Calculated properties

GaN(10-10), with one NH2 on each top Ga and one H on each top N, band of the symmetric N-H stretch of weakly hydrogen-bonded NH2 bonded to Ga (one mode per cell) at the reacting site after the step N-H* + HfCl4 → N-HfCl3* + HCl, 1.0 nm² cell / DFT-PBEsol (remark: the product may have lower forms) / harmonic frequency ω: 3345 cm^-1
O vacancy with 2 La in place of 2 Hf beside it near the interface of amorphous HfO2 on monolayer WSe2, z = 2.0 Å into amorphous HfO₂, with z = 0 at interface 1 / HSE06+D3(BJ) (remark: one site in one model; the defect moves or rebonds away from this site; includes a wider rearrangement of the stack; a lower structure may be missing; a hybrid's energy for a metal is a doubtful reference; not checked against measurements) / passivation reaction energy (negative if exothermic) exchanging atoms with double hcp La and hcp Hf (Fermi level at mid-gap of monolayer WSe2): 0.01 eV
a-InGaO (In:Ga = 1:5), O atom (bonded to 1 In and 3 Ga; 3.63 Å from the defect) at interstitial H (charge -1; as a hydroxyl; nearest metals Ga at 2.3 Å, Ga at 2.6 Å, In at 2.7 Å, Ga at 2.8 Å and Ga at 3.1 Å) / DFT (r2SCAN) (remark: such values missed their lab check; a learned potential made the glass; metals trap two of the electrons, and in HSE06 such forms are almost never as stable as charge +1) / C_Q(¹⁷O): 3.14 MHz / quadrupolar asymmetry parameter η_Q: 0.19
cubic platinum dialuminide (PtAl₂) (Fm-3m), free-standing (100) nanofilm (thickness 1.67 nm), 11 atomic layers, Al-terminated on both sides, T = 300 K, transport along [001] / RPBE on rescaled r2SCAN geometries (remark: not checked against measurements) / G_ball/W (ΔE_F = -0.2 eV): 17.1 G₀/nm / G_ball/W (ΔE_F = -0.1 eV): 16.8 G₀/nm / G_ball/W (ΔE_F = +0.1 eV): 17.2 G₀/nm / G_ball/W (ΔE_F = +0.2 eV): 17.5 G₀/nm
transition state in the aqueous oxidation of the Si-H bond of Si(OSiH3)(SiH3)2-H (a cluster model of silicon's native oxide) by H2SO5, 3 further explicit waters, etchant at 1 mol/L, its parts already together, one-step oxidation; at this point: Si-O forms, H-O forms, Si-H breaks, O-O breaks and H transfer / ωB97M-V/SMD//B3LYP-D4 / Si-H Wiberg bond order (bond to the leaving group): 0.74 / partial charge on the central Si from IAO population analysis: 0.78 e / intrinsic atomic orbital (IAO) charge of the departing hydrogen: -0.12 e / WBI of the forming Si–O bond: 0.35
initially adsorbate-free Cu(111) slab with Cl added at an areal density of 9.1 nm⁻², recoil ejection of CuCl from the surface, CuCl incl. shared ligands, outward surface-normal kick, 9 Cu-Cu, 2 Cu-Cl, 2 Cl-Cu surface bonds, Cu 1.60 Å below the top atom, 0.66 nm² cell, 0 K / DFT (r2SCAN) (remark: this method missed its lab check on differences between elements' cohesive energies) / energy required to fully detach neutral CuCl without re-optimisation of either fragment: 4.20 eV
Ge monovacancy near the interface between SiO₂ and Ge(001), 7.7 Å into the Ge from interface 1, Ge coordination 4 / hybrid DFT (HSE06) (remark: one site in one model; one charge is only metastable; not converged with the cell's size; this method missed its lab check) / E(0/-1) − E_V, with E_V of amorphous SiO₂: 3.37 eV / trap level (0/-1) below E_C of a-SiO₂: 4.10 eV / defect level (-3/-4) above E_V of germanium: 0.95 eV / energy from the -3/-4 defect level up to the conduction band minimum of germanium: -0.28 eV / E(-3/-4) − E_V, with E_V of amorphous SiO₂: 4.35 eV / trap level (-3/-4) below E_C of a-SiO₂: 3.12 eV
aqueous cleavage of the Si-H bond of SiF3-H by F⁻ with NH4⁺, 3 extra explicit H2O, [preassociated etchant] = 1 M, associative mechanism / ωB97M-V/C-PCM//B3LYP-D4 (remark: this method missed its lab check) / G_rel of the reactant complex (RC) at 25 °C, with the infinitely separated reactants set to zero: 36.5 kJ mol⁻¹ / ΔG(INT1, adduct) at 25 °C relative to separated reactants: -28.7 kJ mol⁻¹ / ΔG of TS2 vs. separated reactants (Si–O formation, 25 °C): -13.6 kJ mol⁻¹ / Gibbs free energy change from the separated reactants to the second intermediate, an adduct, at 25 °C: -16.5 kJ mol⁻¹ / Gibbs energy of the third transition state relative to the separated reactants (Si-H breaks and 3 H transfers, 25 °C): 40.3 kJ/mol / Gibbs free energy of the product complex relative to the separated reactants at 25 °C: -123.0 kJ mol⁻¹
amorphous In-Ga-Zn oxide (In:Ga:Zn = 1:3:2), nearest metal to an H on metal at interstitial H (charge -1) / DFT (r2SCAN) (remark: such values missed their lab check, which had only other elements; a learned potential made the glass; some sites include a lasting rearrangement of the glass; most sites probably have a lower form) / mean absolute ¹¹⁵In NQCC (C_Q) for 5 sites occupied by In: 242 MHz / minimum magnitude of the ¹¹⁵In quadrupolar coupling constant C_Q over 5 In sites: 79 MHz / maximum magnitude of the ¹¹⁵In quadrupolar coupling constant C_Q over 5 In sites: 380 MHz / ¹¹⁵In NQCC (C_Q) magnitude scatter (1σ, N = 5 In sites): 117 MHz
amorphous Ga-Zn oxide (Ga:Zn = 1:1), Ga atom (bonded to 5 O; 2.66 Å from the defect) at interstitial H (charge -1; as a hydroxyl; nearest metals Zn at 2.4 Å, Zn at 2.5 Å, Ga at 2.6 Å, Ga at 2.7 Å and Zn at 2.7 Å) / LAK on r2SCAN geometries (remark: such values missed their lab check; a learned potential made the glass; metals trap two of the electrons; includes a lasting rearrangement of the glass) / gallium-71 quadrupolar coupling C_Q: 11.8 MHz
clean NiSi(010) (Pnma setting, b the shortest axis), surface Ni atom (bonded to 6 Si, and to Nb of the adsorbate; 1.3 Å below the adsorbate-free surface's top heavy atom; one of 2 alike) beside reacted NbCl5 (split into Cl3Nb (on Ni and Si), Cl (on Si) and Cl (on Ni and Si)), adsorbed at an areal density of 0.89/nm² / RPBE ΔSCF on r2SCAN+rVV10 geometries (remark: its lab check passed, but had no case like this; the thin slab distorts; the surface is metastable, as it has a lower form; other products may be lower) / binding energy offset of the nickel 2p3/2 photoemission peak from the substrate's own peak: -0.57 eV
cubic diamond (carbon), Y_{C} defect, charge 0, spin 1/2, about Cs symmetry, nucleus: Y with 12 C at 1.94 to 2.65 Å, part of the defect, 1.94 Å from the atom with the most spin / hybrid DFT (HSE06) (remark: hardly checked against measurements for such a metal; the orbital term is left out, and may be large; the isotropic part lacks core polarization) / ⁸⁹Y HFC principal value (smallest in magnitude): 29.5 MHz / ⁸⁹Y HFC principal value (middle in magnitude): -34.7 MHz / ⁸⁹Y hyperfine A-tensor eigenvalue of largest magnitude: 36.4 MHz